At the LDA (VWN) level, WMoN2 (Pmm2) (-1% biaxial strain in the (100) plane) shows an average DOS within approximately ±0.2 eV of the Fermi level of 0.524 states/eV per atom. According to GFN1-xTB (tight binding), Al5B2P7 (Imm2, no. 44) (remark: without LO-TO splitting) has a top zone-centre optical mode of 565 cm^-1.